Computed values

amorphous GeSe network, reaction Ge-Se + H2O → Ge-OH + H-Se of one molecule with one Ge-Se bond, 2 typical bonds, averaged by rev-vdW-DF2 on r2SCAN+rVV10 geometries (remark: barely checked against measurements; a learned potential made the glass; probably about 0.2 eV too low, to judge by coupled cluster on molecules; many such bonds gave no path) => transition-state energy (relative to the free gas and the empty glass) 1.44 eV
Si32P4O74 supercell representing PSG with Si/P = 8, reaction P=O + HCl → P(Cl)-OH of one molecule with one P=O bond, search over bonds of this kind, lowest result by r2SCAN on r2SCAN+rVV10 geometries (remark: barely checked against measurements; the glass is a bond-switching model; probably about 0.2 eV too low, to judge by coupled cluster on molecules) => transition-state energy (relative to the free gas and the empty glass) 1.04 eV